{"compound": "Cs₄H₄SeS₃O₁₆", "space_group": "P1", "method": "SevenNet-0 (machine-learned potential)", "energy of mixing from CsHSO4 and CsHSeO4 in the P21/c structure [meV/atom]": 1.487}